Simulation summary

- 4H-SiC (P6_3mc), Cd substitutional on Si, 4H polytype, hexagonal silicon site, q = +1, 3 unpaired spins, without phonon-carrier scattering, defect density 1e20 cm⁻³: PBEsol (partly with r2SCAN force constants) + T-matrix and Boltzmann transport (remark: the same calculation in r2SCAN missed its lab check on dopants that give free carriers; the defect's scattering is probably a little low; leaves out scattering by the defect's spin or reorientation; from a small supercell, whose images affect the defect strongly; sensitive to a small gap between the defect's levels) in-plane (⊥ c) lattice thermal conductivity at room temperature 151 W/m-K, lattice contribution to the thermal conductivity in the c direction at room temperature 135 W/m-K